First-principles data

low-density amorphous InGaZnO4 (5.53 g/cm³), Zn atom (bonded to 4 O; 3.29 Å from the defect) at an O vacancy holding two H (charge +2; as one H on metal and a hydroxyl; the missing O was bonded to 1 Ga and 2 Zn; nearest metals Ga at 2.1 Å, Zn at 2.2 Å, Zn at 2.5 Å, Zn at 3.3 Å and Ga at 3.9 Å) / HSE06 on r²SCAN geometries (remark: such values missed their lab check; a learned potential made the glass) / quadrupole coupling C_Q of ⁶⁷Zn 29.6 MHz
amorphous GaZnO_x (Ga/Zn = 1/5), Zn atom (bonded to 4 O; 3.99 Å from the defect) at an O vacancy holding two H (charge 0; as two H on metals; the missing O was bonded to 2 Ga and 1 Zn; nearest metals Ga at 1.7 Å, Zn at 1.9 Å, Ga at 2.9 Å, Zn at 3.4 Å and Zn at 3.6 Å) / HSE06 on r²SCAN geometries (remark: such values missed their lab check; a learned potential made the glass; includes a lasting rearrangement of the glass) / quadrupole coupling C_Q of ⁶⁷Zn 27.1 MHz